Simulation summary

Task: estimate the DD-PBE0 on HSE06 geometries result for the Fe–H complex (Fe_i–H_i) in diamond cubic Si (charge 0, spin 3/2, about Cs symmetry, nucleus: Si with 4 Si at 2.36 to 2.39 Å, 2.94 Å from the atom with the most spin) (remark: the isotropic part lacks core polarization).
Answer: Si-29 contact hyperfine constant -12.5 MHz and ²⁹Si anisotropic HFCC A_aniso (A∥ = A_iso + 2A_aniso) -0.85 MHz

Q: What does RPBE give for a single adsorbed Ru atom on Ru(0001) surface-alloyed with Au to 25% of the top layer (remark: not checked against measurements; the added element's arrangement is assumed)?
A: The E_a for hopping along the fast-diffusion direction is 1.521 eV.

Task: estimate the CCSD(T)-corrected RPA+rSE//r2SCAN+rVV10 result for HfCl4 adsorbed on α-cristobalite SiO2(101) with 4.9 F per nm² (coverage 0.61 per nm², intact) (remark: not checked against measurements).
Answer: energy of adsorption, negative when adsorption is favorable -0.38 eV

Q: What does r²SCAN give for an O atom (bonded to 3 In; 3.99 Å from the defect) at an O vacancy holding two H (charge 0; as two H on metals; the missing O was bonded to 3 In; nearest metals In at 2.0 Å, In at 2.1 Å, In at 2.3 Å, In at 2.8 Å and In at 3.3 Å) in amorphous ternary oxide containing indium and zinc in a mole ratio of 5 to 1 (remark: such values missed their lab check; a learned potential made the glass)?
A: The ¹⁷O quadrupolar coupling constant C_Q is 5.29 MHz and the EFG tensor asymmetry is 0.47.